Simulation summary

Within hybrid DFT (HSE06), V3Co2 in C2/c is found to have a computed bandgap of 0.0 eV.
Within hybrid DFT (HSE06), Be3Hg3SeTe5 in P3m1 ([0001] axis strained uniaxially by -1%) is found to have a computed bandgap of 0.5 eV.